First-principles data

Compound, Symmetry, Case, Functional, Remark, Result
Ba5Ga5Sn, P-6m2, "Hf_Ba defect (14-fold site), 1 in 15", LDA, doubtful: it includes the strain energy of another functional's geometry, substitution energy 2.12 eV
ScCrAs2, R-3m, "(11-20) surface, 5.6 Å film", GGA-PBEsol, -, work function 4.30 eV